MACE-MPA-0 (machine-learned potential) predicts that FePbGe (space group Pbcm) has an E_f of 0.20 eV/atom. EAM (force field) gives FePdNi₆ (space group P6̄m2, hexagonal) a bulk modulus K of 150 GPa. DFT (PBEsol) predicts that Sr₂Cu₂O₅ (space group Pbam, orthorhombic) (-3% [001] uniaxial strain, lateral dimensions fixed) has a density of states N(E) averaged over approximately EF ± 0.4 eV of 0.427 states/eV per atom, a strain-induced change in total energy of 7.964 meV atom⁻¹ and an axial stress under uniaxial loading (tensile positive) of -7.766 GPa. DFT (PBEsol) predicts that Sr₂Ir (space group Fm3̄m, cubic) has a V/N of 30.3 Å3/atom.